DFT results

Pt3Ni in Pmmm by r²SCAN+rVV10 → density of electronic states g(E) within roughly 0.2 eV on either side of the Fermi level 1.116 states/eV per atom, avg. Fermi velocity vF 3.513 10⁵ m/s, DOS spin polarization near EF -43.72 %, largest local magnetic moment (spin contribution) 1.017 μB